Calculated properties

When the niobium titanium oxide NbTi3O8 [#12] (-2.4% biaxial strain in the (001) plane) is calculated with DFT-PBEsol, the atomic volume is 11 Å3/atom. When cubic ReO3 [#221] (+1.5% biaxial strain in the (110) plane, other dimensions held) is calculated with TPSS, the computed band gap is 0.0 eV. Experiment gives unstrained ReO3 (Pm-3m) a band gap of 0 eV (metallic, no gap). We ran DFT-PBEsol on LaScSi2O7 [#5] (at 8 GPa) and found that its hole eff. mass (directional harmonic avg.) is 1.380 m_0. When GeSi3C3Sn [P3m1] is calculated with PET-OMAD-S (machine-learned potential), the compression modulus is 138 GPa.